Simulation summary

r²SCAN ΔSCF on r²SCAN+rVV10 geometries run on amorphous Al2O3 with 7.2 F atoms/nm², surface Al atom (bonded to F and 4 O, and to O of the adsorbate; 1.8 Å below the adsorbate-free surface's top heavy atom) beside intact adsorbed W(CO)6, coverage 0.90 × 10¹⁴ cm⁻² (remark: its lab check passed, but had no case like this; one small patch, and a learned potential made the glass; the surface is metastable, as it has a lower form; its calibration, in a metal, may not carry over) finished: Al 2p3/2 BE (vs. E_vac of the adsorbate-free surface, one-point calibration to experiment) = 81.94 eV